First-principles data

r2SCAN meta-GGA predicts that monoclinic CaSb₇Te₆ (space group Cm) (middle pair) has a closest separation of the Ca atom pair of 4.513 Å. r2SCAN meta-GGA gives orthorhombic Ca₂Ta₂₅C₂₇ (space group Immm) (close pair) a closest separation of the Ca atom pair of 3.119 Å. r2SCAN meta-GGA predicts that Sr7CaSb2As2 (space group C2) (middle pair) has a closest separation of the Ca atom pair of 5.229 Å.